When electrons in orthorhombic calcium phosphide (Ca3P4) [Fdd2] is calculated with r2SCAN+SOC (remark: The undoped crystal's own electrons and holes change the coefficient by 10 μV/K or more up to 10¹⁸ per cm³ at 900 K, and the second set's often at heavier doping and lower temperature too. Those values hang on the gap, and on giving electrons and holes the same relaxation time. r2SCAN usually makes a gap too narrow. HSE06 gives these bands a gap of 1.47 eV), the S at carrier concentration 1e+18 cm⁻³ and T = 600 K is -654 uV/K, the S at carrier concentration 1e+19 cm⁻³ and T = 600 K is -456 uV/K, the S at carrier concentration 1e+20 cm⁻³ and T = 600 K is -261 uV/K and the S at carrier concentration 1e+21 cm⁻³ and T = 600 K is -90 uV/K.